[DFT-r2SCAN] YRuZn in Pnma, no. 62: R(450 nm) = 62 %, R(550 nm) = 61 %, R(633 nm) = 61 %, R(650 nm) = 62 %
[r2SCAN with spin–orbit coupling] C14H11O4Rb in C2/c, no. 15: magnitude of the valence-band spin splitting = 0.00 meV, linear-in-k valence-band spin-splitting parameter = 0.00 eV Å, conduction-band spin splitting Δc = 0.00 meV, CB spin-splitting coefficient α = 0.00 eV Å
[DFT-r2SCAN] Y6As3TeS2 in C2/m, no. 12: Drude plasma energy ħΩ_p = 4.05 eV, RMS Fermi velocity = 6.81 ×10⁵ m/s, ρ0 × λ = 21.5 ×10⁻¹⁶ Ω m², minimum plasma energy ħω_p = 3.57 eV, maximum Drude plasma frequency = 4.55 eV, ρ0λ along the best axis = 18.4 ×10⁻¹⁶ Ω m²
[r2SCAN with spin–orbit coupling] C26H18N6O12 in P-1: magnitude of the valence-band spin splitting = 0.00 meV, linear-in-k valence-band spin-splitting parameter = 0.00 eV Å, conduction-band spin splitting Δc = 0.00 meV, CB spin-splitting coefficient α = 0.00 eV Å
[DFT-r2SCAN] Ru2MnAl in P4/mmm, no. 123: D(EF) = 0.60 per eV per atom
[r2SCAN+rVV10] GeSbCl in P2/m: absolute value of the nuclear quadrupole coupling constant of antimony = 234 MHz, highest zero-field quadrupole resonance frequency of the Sb nuclei = 70.3 MHz, Vzz(Cl) = 21.3 ×10²¹ V/m², η of the EFG at Cl = 0.05, absolute value of the nuclear quadrupole coupling constant of chlorine = 42.1 MHz, highest zero-field quadrupole resonance frequency of the Cl nuclei = 21.1 MHz
[r2SCAN+U] Sr3Fe2GeO9 in P-3m1, no. 164 (remark: metallic, and in good metals electrons carry most of the heat): Pugh's ductility index (B/G) = 1.50, longitudinal wave velocity = 7.27 km/s, transverse elastic wave velocity vt = 4.32 km/s, Debye-averaged speed of sound = 4.78 km/s, TD = 634 K, minimum lattice thermal conductivity = 1.8 W/(m K)
[DFT-r2SCAN] SrCuZnGa in R3m, no. 160: Sr 4d partial density of states at the Fermi level per eV per Sr atom = 0.90, Cu 3d partial density of states at the Fermi level per eV per Cu atom = 0.098, Zn 3d partial density of states at the Fermi level per eV per Zn atom = 0.013, Ga 4s partial density of states at the Fermi level per eV per Ga atom = 0.026, Ga 4p partial density of states at the Fermi level per eV per Ga atom = 0.56